At the r2SCAN meta-GGA level, an O atom (neighbours Ga at 1.79 Å (which has 4 O), In at 2.09 Å (6 O), In at 2.17 Å (5 O); 2.4 Å from the defect) at interstitial H (charge -1; as H on metal; nearest metals In at 1.7 Å, In at 2.1 Å, In at 2.9 Å, Ga at 3.0 Å and In at 3.6 Å) in In-Ga-O in the amorphous phase (In:Ga at. ratio 3:1) (remark: such values missed their lab check; a learned potential made the glass; usually not the lowest form at this charge; includes a lasting rearrangement of the glass) shows a ¹⁷O C_Q of 5.19 MHz and an EFG asymmetry parameter η of 0.60.
At the HSE06 on r²SCAN geometries level, a Ga atom (bonded to 4 O; 3.51 Å from the defect) at an O vacancy holding one H (charge -1; as H on metal; the missing O was bonded to 4 Zn; nearest metals Zn at 1.9 Å, Zn at 2.0 Å, Zn at 2.1 Å, Zn at 2.2 Å and Zn at 3.4 Å) in Ga-Zn-O in the amorphous phase (Ga:Zn at. ratio 1:5) (remark: such values missed their lab check; a learned potential made the glass; it may ionize in a larger cell; metals trap two of the electrons, and in HSE06 such forms are almost never as stable as charge +1; the sign means little, as η is near 1) shows a ⁷¹Ga C_Q of -12.2 MHz.
At the HSE06 ΔSCF on r²SCAN geometries level, a random atom in amorphous In-Ga-Zn oxide (In:Ga:Zn = 1:2:1) (defect-free) (remark: not checked against measurements; a learned potential made the glass) shows an In 3d BE shift vs. the defect-free film's In mean (average of 16 sites) of 0.05 eV, an Eb(In 3d, lowest of 16 sites) − Eb(In 3d, defect-free film mean) of -0.58 eV, a highest In 3d core-level shift among 16 sites, relative to the mean In 3d binding energy of the defect-free film of 0.62 eV, an In 3d binding energy shift scatter (1σ, 16 sites) of 0.36 eV, an In 3d XPS binding-energy shift from the element's average in the defect-free film (mean over the 8 sites 5-fold coordinated by O) of 0.24 eV and an In 3d XPS binding-energy shift from the element's average in the defect-free film (mean over the 7 sites 6-fold coordinated by O) of -0.14 eV.
According to LAK on r²SCAN geometries, an O atom (bonded to 1 In and 3 Zn; 2.61 Å from the defect) at interstitial H (charge +1; as a hydroxyl; nearest metals Zn at 2.4 Å, Zn at 2.5 Å, In at 2.7 Å, In at 2.7 Å and Zn at 3.0 Å) in In-Zn-O in the amorphous phase (In:Zn at. ratio 1:2) (remark: such values missed their lab check; a learned potential made the glass) has a ¹⁷O C_Q of 3.19 MHz.